crystal & symmetry & system & functional & remark & result \\
\hline
surface reaction AlH(CH3)2(a) → AlH(CH3)(a) + CH3(a) on Al-terminated θ-CuAl2(001) prefunctionalized with 2.2 acac groups/nm² & - & 1.83 nm² cell, acac: acetylacetonate & harmonic transition-state theory on r²SCAN+rVV10//rev-vdW-DF2 & the same calculation in rev-vdW-DF2 missed its lab check on clean surfaces' barriers; the surface itself rearranges; the layer rearranges into a lower form than its reference; the layer has a lower arrangement that the search missed; counts from the reactant's rearranged layer & log10 of the forward rate coefficient in s⁻¹ at 200 °C 12.1; log10 of the forward rate coefficient in s⁻¹ at 300 °C 12.2; log10 of the forward rate coefficient in s⁻¹ at 400 °C 12.3 \\
a-SiO2 slab with 4.1 surface OH per nm² & - & reaction OH* + ethanedithiol → C2H5S2* + H2O (ethanedithiol = 1,2-ethanedithiol), surface cell area 1.45 nm², p = 10 Pa & transition-state theory on optB88-vdW//r²SCAN+rVV10 & r2SCAN+rVV10 missed its lab check on sticking probabilities; one patch of a glass that a learned potential made; the slab has a lower form & activation energy of the reaction from the adsorbed state, from the local Arrhenius slope at 250 °C 1.71 eV; common logarithm of the forward reaction rate coefficient (per second, from the adsorbed state) at 250 °C -6.1; lg(k_rev/s⁻¹), T = 250 °C 2.0; decadic logarithm of the reaction probability per incident molecule at 250 °C -13.3 \\
N vacancy near the Si3N4/polar-GaN interfaces & - & 6.0 Å deep in GaN from interface 2, the N-polar (000-1) face of GaN in contact with Si3N4, 4-fold Ga coordinated & HISS & one site in one model; a metastable level in HSE06; the same calculation in HSE06 missed its lab check & E_t − E_v (+3/+2), GaN 0.78 eV; E_t − E_v (+2/+1), GaN 0.75 eV \\
4H-SiC & - & H_{i}-C_{i} pair, 4H polytype, charge 0, Cs symmetry, local vibrational mode: the 6th highest of 7 & r2SCAN meta-GGA & may lie within the host's longitudinal optical band & Δω_harm (¹²C→¹³C at defect C) -19.9 cm⁻¹ \\
amorphous Si3N4 with surface densities of 4.3 NH2 and 4.3 NH per nm² & - & reaction Ru(dmbd)(CO)3 → Ru(dmbd)(CO)2* + CO (Ru(dmbd)(CO)3 = tricarbonyl(2,3-dimethylbutadiene)ruthenium) at a full inhibitor layer of acetic acid (bound by AcOH + NH2* → C2H3O2* + NH3; 4.3 per nm²), less one molecule per cell,, surface cell area 1.16 nm², p = 10 Pa & transition-state theory on r²SCAN+rVV10 & not checked against measurements; an unconfirmed saddle; its edge-sharing tetrahedra may be unusually reactive; one patch of a glass that a learned potential made; the separated products may be too high; the slab has a lower form; with estimated vibrations & base-10 logarithm of the per-site net rate in s⁻¹ at 150 °C, assuming no competing reactions -15.1; base-10 logarithm of the per-site net rate in s⁻¹ at 250 °C, assuming no competing reactions -12.3; base-10 logarithm of the per-site net rate in s⁻¹ at 350 °C, assuming no competing reactions -10.4 \\
clean monoclinic ZrO2(-111) & - & ordered monolayer of the carboxylic acid C9H18O2 (R-COOH → RCOO* + H*, R = octyl, H* on a surface anion) & r²SCAN+rVV10 on rev-vdW-DF2 geometries & this kind of calculation missed its lab check & packing density with the lower energy per molecule (2.25 vs. 4.51) 2.25 molecules/nm² \\
the gas-phase ion-pair formation e⁻ + MoCl4(NEt2) → MoCl3(NEt2)⁺ + Cl⁻ + e⁻ & - & - & PBE0-D3(BJ)//ωB97X-D3(BJ) & not checked against measurements & thermochemical threshold E_th(0 K) 6.17 eV \\
aqueous-phase Zr–O bond scission via O-attack of NH2OH on the ZrO2 model cluster Zr(OH)3-OZr(OH)3 & - & reactants plus 3 explicit H2O, etchant conc. 1 M, direct non-adduct route & r²SCAN-D4/SMD//B3LYP-D4 & this method missed its lab check; the change with temperature is unreliable; the metal has fewer neighbors than in many solids, so may react far more easily than its film; the metal may hold too few waters; ωB97M-V's barriers on metals are below measured ones; forms with a further bridge, which can be much lower, were left out & log₁₀(k_TST/s⁻¹) per bond (80 °C, [etchant] = 1 M) 5.9 \\
baddeleyite-type HfO2 & - & H_{i}-F_{i} pair, N↑ − N↓ equivalent to 1 μB at q = -1 and 0 μB at q = -2, higher-lying local minimum at q = -1 & HISS & one charge is never the lowest (negative U); the pair isn't bound at some charges; the host also self-traps holes; such values missed their lab check & vertical photoluminescence energy for hole capture at charge -2 1.53 eV; vertical hole photoionization energy of the defect in charge state -1 5.62 eV \\
reaction Al(acac)* → Al* + acac* on Al/Ir-terminated IrAl(110) & - & acac: acetylacetonate & harmonic transition-state theory on optB88-vdW//rev-vdW-DF2 & the same calculation in rev-vdW-DF2 missed its lab check on barriers & log10 of the forward rate coefficient in s⁻¹ at 200 °C -13.6; log10 of the forward rate coefficient in s⁻¹ at 300 °C -9.1; log10 of the forward rate coefficient in s⁻¹ at 400 °C -5.9; log10 of the reverse rate coefficient in s⁻¹ per surface site at 300 °C, for unit coverages of the reacting species 6.0 \\
ZrO2:Si (Pca2₁, Si on 6.25% of cation sites) & - & (001) thin film under -2% epitaxial strain, equal biaxial, one Zr30Si2O64 SQS supercell, single-domain, Cartesian 1 along the longest lattice vector of the polar cell, 3 along +P with fluorite as the zero of polarization & r2SCAN meta-GGA & not checked against measurements & elastic stiffness coefficient c11 (Voigt notation) 351 GPa; elastic stiffness coefficient c22 (Voigt notation) 389 GPa; elastic stiffness coefficient c33 (Voigt notation) 410 GPa; elastic stiffness coefficient c23 (Voigt notation) 144 GPa; elastic stiffness coefficient c13 (Voigt notation) 116 GPa; elastic stiffness coefficient c12 (Voigt notation) 155 GPa \\
atomic H adsorbed on Mo(110) precovered with 2.9 (CH3)3CN per nm² & - & 1.75 nm² cell & rev-vdW-DF2 & this method missed its lab check on clean surfaces; the clean surface's cell may differ in width & change in adsorbate binding energy from the clean surface (positive = weakened, negative = strengthened) -0.06 eV \\
otherwise H-covered diamond(111) & - & reaction C2H4(g) → C2H4* (addition to dangling bonds; one C atom bonds to the bare site) at a bare C atom, a neighbouring C bears H, 0.88 nm² cell & r²SCAN+rVV10 & - & ΔZPE‡ (transition state minus adsorbed state) -0.01 eV; zero-point vibrational contribution to the energy of the activated complex, relative to the separated reactants 0.02 eV; ZPE contribution to the adsorption energy of the precursor state before reaction 0.03 eV; ΔZPE of reaction (separated reactants → product) 0.08 eV \\
polar orthorhombic Hf0.5Zr0.5O2 whose cation sites are 6.25% Al and 6.25% Y, with 3.12% of the O sites vacant to compensate & - & fully relaxed Hf14Zr14Al2Y2O62 supercell, one special quasi-random structure & DFT (PBEsol) & not checked against measurements; uncertain, as one strain is very soft & bulk modulus K (VRH) 193 GPa; Hill average of the shear modulus, μ_H 78 GPa \\
NbC & Fm-3m & (100) surface, 15.7 Å slab, relaxed in the 1×1 cell, cut between atomic planes 2.24 Å apart, with Nb and C outermost on both sides, for the Nb atom 0.18 Å below the outermost atom & r2SCAN meta-GGA & - & outward displacement from the ideal bulk position -0.17 Å; in-plane shift Δr_∥ from the bulk lattice site 0.00 Å; QTAIM atomic charge 1.81 e; shortest Nb-C interatomic distance 2.053 Å \\
gas-phase reaction Sn(tBu)4 → Sn(tBu)3 + tBu & - & - & a collision-limit estimate on r²SCAN-D4//PBE0-D3(BJ) & not checked against measurements & upper limit of log10 k∞ (k∞ in s⁻¹) at 200 °C -0.2; upper limit of log10 k∞ (k∞ in s⁻¹) at 300 °C 3.6; upper limit of log10 k∞ (k∞ in s⁻¹) at 400 °C 6.2 \\
sodium–lead neutral-atom pair in isolation & - & spin treatment: unrestricted, state: lowest found & scalar-relativistic r²SCAN & - & twice the total spin projection (2S_z) at 0.25 Å 1; twice the total spin projection (2S_z) at 0.3 Å 1; twice the total spin projection (2S_z) at 0.35 Å 1; twice the total spin projection (2S_z) at 0.4 Å 1; twice the total spin projection (2S_z) at 0.45 Å 1; twice the total spin projection (2S_z) at 0.5 Å 1 \\
tetragonal perovskite BaTiO3 & - & point defect Si_{Ti} & r2SCAN meta-GGA & the perfect host is probably unstable at 0 K & d_NN(Si–O) at q = +2 1.65 Å; Si off-site displacement, q = +2 0.47 Å; d_NN(Si–O) at q = +1 1.70 Å; Si off-site displacement, q = +1 0.27 Å; d_NN(Si–O) at q = 0 1.67 Å; Si off-site displacement, q = 0 0.41 Å \\
hydroxylated β-Ga2O3(010) with a terminal-OH coverage of 5.8 per nm² and a bridging-OH coverage of 5.8 per nm² & - & reaction O-GaMe2* + N2O → O-GaMe(OMe)* + N2 (oxidant's insertion; following O-H* + GaMe3 → O-GaMe2* + CH4; the grafted Ga is bonded to one O and one OH of the surface), periodic surface cell, 1.37 nm² & transition-state theory on rev-vdW-DF2//r²SCAN+rVV10 & not checked against measurements & log10 of the surface reaction rate constant in s⁻¹, starting from the adsorbed state, at 300 °C -3.7; log10 of the surface reaction rate constant in s⁻¹, starting from the adsorbed state, at 400 °C -1.2 \\
MFM capacitor at 0 V (ferroelectric: tetragonal P4mm PbTiO3 (001), both electrodes: Pt (001)) & - & 17 cation planes thick, ending in TiO2, fcc Pt strained to fit the film, abrupt single-domain model, with Hf in place of all the outermost cations at its top interface, polarized toward the top interface & r²SCAN+rVV10 & the same calculation in HSE06 missed its lab check & electron barrier Φ_e at the interface with negative bound polarization charge 1.11 eV; electron Schottky barrier height with polarization pointing toward the interface 1.72 eV; hole SBH at the interface on the tail side of the polarization vector 0.97 eV; hole injection barrier at the electrode to which the polarization points 0.36 eV \\
amorphous 1:3:6 indium-gallium-zinc oxide & - & Zn atom (bonded to 4 O; 3.89 Å from the defect) at an O vacancy holding two H (charge +2; as one H on metal and a hydroxyl; the missing O was bonded to 1 Ga and 3 Zn; nearest metals Ga at 1.7 Å, Zn at 2.0 Å, Zn at 2.1 Å, Zn at 2.4 Å and Ga at 3.3 Å) & r2SCAN meta-GGA & not checked against measurements; a learned potential made the glass; includes a lasting rearrangement of the glass; without the cell's charged background, about 0.2 eV higher per unit of positive charge; with the core hole its sign may differ & ΔE_B(Zn 1s, initial state) with respect to the pristine-film Zn average 0.36 eV; Zn 1s binding energy shift in the initial-state approximation, relative to the same atom without the defect 0.22 eV \\
gaseous CFBr3⁻ & - & doublet, anion of: tribromofluoromethane & ωB97X-D3(BJ) & - & largest Br–C–F bond angle 108 ° \\
TiSi2 & Fddd & B trapped at a vacancy of Si, B next to 3 Si and 3 Ti & r2SCAN meta-GGA & not checked against measurements & binding energy of interstitial boron to the vacancy excluding ZPE (positive for attraction) 1.29 eV; vacancy trapping energy of interstitial boron with zero-point correction (positive when trapping is favorable) 1.31 eV \\
reaction Co(acac)3* → Co(CH3C(O)CHC(CH2)O)(acac)2* + H* on Al/Co-terminated CoAl(110) & - & acac: acetylacetonate & rev-vdW-DF2 & this method puts whole depositions too far uphill; close to its periodic image, so may depend on the cell's size & Δ_rE for separately adsorbed species -1.27 eV \\
the first intermediate in the aqueous cleavage of the Si-N bond of Si(NH2)2(OH)-N(SiH3)2 (a cluster model of silicon nitride) by H3PO4 & - & 3 further explicit waters, etchant at 1 mol/L, associative path; at this point: adduct & B3LYP-D4/C-PCM & - & distance between the central Si and the leaving N 1.750 Å \\
the reaction Ti(cyclo[CCHCHCHCHCH])* → Ti* + cyclo[CCHCHCHCHCH]* on N/Ti-terminated TiN(100) & - & - & harmonic transition-state theory on r²SCAN+rVV10//rev-vdW-DF2 & the same calculation in rev-vdW-DF2 missed its lab check on barriers; no saddle was found on the path & log10 of the forward rate coefficient in s⁻¹ at 200 °C -7.4; log10 of the forward rate coefficient in s⁻¹ at 300 °C -3.6; log10 of the forward rate coefficient in s⁻¹ at 400 °C -1.0 \\
polar o-HfO2 co-doped on the cation sublattice with La (6.25%) and Ta (6.25%) & - & (001) thin film under -2% epitaxial strain, equal biaxial, one Hf28La2Ta2O64 SQS supercell, single-domain, Cartesian 1 along the longest lattice vector of the polar cell, 3 along +P with fluorite as the zero of polarization & DFT-LDA & not checked against measurements & d33,f along the film normal -2.76 pm/V \\
intermediate in the gas-phase formation of ZnHCl and BH2Cl from ZnCl2 and BH3 via ligand exchange & - & on the singlet surface, new bonds made with the old ones still present & PW6B95-D3(BJ)//ωB97X-D3(BJ) & not checked against measurements & 298 K enthalpy referenced to the isolated reactants -66.0 kJ/mol \\
one V atom on suspended single-layer 1H-MoS2 with two vertically aligned S vacancies, one per face & - & - & HSE06+rVV10 on r²SCAN+rVV10 geometries & the same calculation in r2SCAN+rVV10 missed its lab check & E_b at the lowest-energy site, relative to the free atom (positive = bound) 3.75 eV; energy at the top of the pass-through barrier, relative to the atom far from the sheet -0.73 eV; energy at the global minimum site vs. adatom on the pristine sheet -1.74 eV; relative energy of the pass-through transition state (zero: adatom on pristine sheet) 1.28 eV \\
brookite TiO2 with 1 Al for Ti and 1 V for Ti in 16 formula units & - & lowest arrangement found, stress-free & DFT (PBEsol) & the same calculation in r2SCAN+rVV10 missed its lab check; these methods wrongly put other TiO2 phases below rutile; the brookite cell's phonons weren't tested & total-energy difference (this phase minus rutile) -35.2 meV per formula unit \\
InGaZnO4 quenched into the amorphous state at 3 K ps⁻¹ & - & O atom (bonded to 2 In and 1 Ga; 2.91 Å from the defect) at an O vacancy (charge 0; the missing O was bonded to 1 In, 1 Ga and 2 Zn; nearest metals Ga at 1.5 Å, Zn at 1.5 Å, In at 2.2 Å, Zn at 2.5 Å and Zn at 3.6 Å) & r2SCAN meta-GGA & such values missed their lab check; a learned potential made the glass & ¹⁷O C_Q 3.18 MHz; η_Q 0.05 \\
amorphous 2:1:2 indium-gallium-zinc oxide & - & In atom (with a share of the trapped electrons; neighbours O at 2.20, 2.24, 2.24, 2.32 and 2.39 Å; nearest metal Zn at 2.87 Å; 1.86 Å from the defect) at an O vacancy (charge 0; the missing O was bonded to 2 In, 1 Ga and 1 Zn; nearest metals Zn at 1.5 Å, In at 1.9 Å, Ga at 2.5 Å, In at 2.6 Å and Zn at 3.1 Å) & LAK on r²SCAN geometries & such values missed their lab check, which had only other elements; a learned potential made the glass & ¹¹⁵In nuclear quadrupole coupling constant (C_Q) 145 MHz; η_Q 0.28 \\